Simulation summary

HfO₈Si₂Sn (space group Cmmm) by PBE → cell volume per atom 10.3 Å³/atom